Computed values

formula; space group; functional; result
MgNiIr2; Cm, #8; r2SCAN; "mean Bader basin volume (Mg) 4.9 Å³; mean Bader basin volume (Ni) 12.6 Å³; mean Bader basin volume (Ir) 18.8 Å³"
YAu3Al2; Cmmm, #65; r2SCAN; "mean Bader basin volume (Y) 16.1 Å³; mean Bader basin volume (Au) 25.3 Å³; mean Bader basin volume (Al) 10.3 Å³"
YRuIn3; Pm-3m, #221; r2SCAN; "mean Bader basin volume (Y) 16.0 Å³; mean Bader basin volume (Ru) 22.4 Å³; mean Bader basin volume (In) 22.6 Å³"
Ag2F5; C2/c, #15; r2SCAN; "mean Bader basin volume (Ag) 13.9 Å³; mean Bader basin volume (F) 14.5 Å³"
Fe2Pd9Cu; P4/mmm, #123; r2SCAN; "mean Bader basin volume (Fe) 10.7 Å³; mean Bader basin volume (Pd) 15.4 Å³; mean Bader basin volume (Cu) 11.5 Å³"
Ta3Ru2Pt; Cmmm; r2SCAN; "mean Bader basin volume (Ta) 13.5 Å³; mean Bader basin volume (Ru) 17.5 Å³; mean Bader basin volume (Pt) 20.0 Å³"
TbPtP; P-6m2, #187; r2SCAN; "mean Bader basin volume (Tb) 15.8 Å³; mean Bader basin volume (Pt) 22.7 Å³; mean Bader basin volume (P) 18.7 Å³"
Rb3TlO3; C2/m, #12; r2SCAN; "mean Bader basin volume (Rb) 26.7 Å³; mean Bader basin volume (Tl) 21.2 Å³; mean Bader basin volume (O) 19.3 Å³"
CaCd2In; Cmcm, #63; r2SCAN; "mean Bader basin volume (Ca) 15.8 Å³; mean Bader basin volume (Cd) 27.7 Å³; mean Bader basin volume (In) 29.4 Å³"
1T-manganese diselenide; -; r2SCAN+rVV10; "mean Bader basin volume (Mn) 10.2 Å³; mean Bader basin volume (Se) 26.1 Å³"
Rb4AgAuP2; C2/m, #12; r2SCAN+rVV10; "mean Bader basin volume (Rb) 28.1 Å³; mean Bader basin volume (Ag) 27.9 Å³; mean Bader basin volume (Au) 31.7 Å³; mean Bader basin volume (P) 34.6 Å³"
Ca5Bi2Sb2; Cmce, #64; r2SCAN+rVV10; "mean Bader basin volume (Ca) 15.7 Å³; mean Bader basin volume (Bi) 53.8 Å³; mean Bader basin volume (Sb) 46.4 Å³"
YbMgSi; Pnma, #62; r2SCAN; "mean Bader basin volume (Yb) 18.2 Å³; mean Bader basin volume (Mg) 7.2 Å³; mean Bader basin volume (Si) 40.0 Å³"
Y2TiNbGe2; P-4m2; r2SCAN; "mean Bader basin volume (Y) 17.2 Å³; mean Bader basin volume (Ti) 12.7 Å³; mean Bader basin volume (Nb) 20.5 Å³; mean Bader basin volume (Ge) 29.4 Å³"
Tl4BrCl3; Pmmm; r2SCAN+rVV10; "mean Bader basin volume (Tl) 27.7 Å³; mean Bader basin volume (Br) 31.1 Å³; mean Bader basin volume (Cl) 27.8 Å³"
EuUTe4; Imm2, #44; r2SCAN+rVV10; "mean Bader basin volume (Eu) 20.1 Å³; mean Bader basin volume (U) 22.0 Å³; mean Bader basin volume (Te) 36.8 Å³"
germanium selenide; Pmmn, #59; r2SCAN; "mean Bader basin volume (Ge) 19.4 Å³; mean Bader basin volume (Se) 28.1 Å³"
Cr5SnS8; Cm, #8; r2SCAN; "mean Bader basin volume (Cr) 9.6 Å³; mean Bader basin volume (Sn) 28.1 Å³; mean Bader basin volume (S) 23.0 Å³"
Ba4YbMn3O12; R-3m, #166; r2SCAN+U; "mean Bader basin volume (Ba) 22.2 Å³; mean Bader basin volume (Yb) 11.1 Å³; mean Bader basin volume (Mn) 6.5 Å³; mean Bader basin volume (O) 12.8 Å³"
CaAl2Br8; C2/c, #15; r2SCAN+rVV10; "mean Bader basin volume (Ca) 14.0 Å³; mean Bader basin volume (Al) 5.3 Å³; mean Bader basin volume (Br) 41.1 Å³"
PbU2Se5; P2_1/c, #14; r2SCAN+rVV10; "mean Bader basin volume (Pb) 25.1 Å³; mean Bader basin volume (U) 20.3 Å³; mean Bader basin volume (Se) 28.4 Å³"
MgGa2GeN4; I-42m; r2SCAN; "mean Bader basin volume (Mg) 5.1 Å³; mean Bader basin volume (Ga) 9.5 Å³; mean Bader basin volume (Ge) 8.8 Å³; mean Bader basin volume (N) 14.8 Å³"
EuAgP; P6_3/mmc, #194; r2SCAN; "mean Bader basin volume (Eu) 19.8 Å³; mean Bader basin volume (Ag) 21.1 Å³; mean Bader basin volume (P) 25.5 Å³"
Ti4V2C3As3; C2/c; r2SCAN; "mean Bader basin volume (Ti) 8.8 Å³; mean Bader basin volume (V) 9.1 Å³; mean Bader basin volume (C) 12.9 Å³; mean Bader basin volume (As) 20.2 Å³"
Y2Ni3Zn; P6_3/mmc, #194; r2SCAN; "mean Bader basin volume (Y) 15.0 Å³; mean Bader basin volume (Ni) 16.6 Å³; mean Bader basin volume (Zn) 15.5 Å³"
TaV2AuN; P4/mmm, #123; r2SCAN; "mean Bader basin volume (Ta) 13.5 Å³; mean Bader basin volume (V) 10.4 Å³; mean Bader basin volume (Au) 24.1 Å³; mean Bader basin volume (N) 9.9 Å³"
Mg8Au2Ge; Immm, #71; r2SCAN; "mean Bader basin volume (Mg) 7.3 Å³; mean Bader basin volume (Au) 54.2 Å³; mean Bader basin volume (Ge) 47.1 Å³"
Ti2Ni2Sn; P4/mbm, #127; r2SCAN; "mean Bader basin volume (Ti) 10.2 Å³; mean Bader basin volume (Ni) 15.9 Å³; mean Bader basin volume (Sn) 21.5 Å³"
C9H19O5P; P-1, #2; r2SCAN+rVV10; "mean Bader basin volume (C) 7.9 Å³; mean Bader basin volume (H) 5.0 Å³; mean Bader basin volume (P) 5.0 Å³; mean Bader basin volume (O) 16.8 Å³"
Y2ZrAu6; C2/m; r2SCAN; "mean Bader basin volume (Y) 14.2 Å³; mean Bader basin volume (Zr) 13.9 Å³; mean Bader basin volume (Au) 23.6 Å³"
Ba3Si5; Cmcm; r2SCAN; "mean Bader basin volume (Ba) 28.6 Å³; mean Bader basin volume (Si) 27.7 Å³"
IrIn5; Pmma; r2SCAN; "mean Bader basin volume (Ir) 23.6 Å³; mean Bader basin volume (In) 22.7 Å³"